Simulation summary

Formula; System; Method; Bond length B-F (at the defect) [Å]; Net spin moment [μB]
4H-SiC; interstitial F paired with B at the C position, polytype 4H, total charge Q = +1, local symmetry Cs; r2SCAN meta-GGA; 1.437; 1